First-principles data

Within DFT-PBEsol, a single gallium atom on the (0001) face of titanium (remark: the program warned about an electronic state) is found to have a distance to the nearest Ti atom (at its lowest site) of 2.60 Å, a height above the clean surface's outermost atom (at its lowest site) of 1.91 Å and a magnitude of its Hirshfeld spin moment (at its lowest site) of 0.01 μB.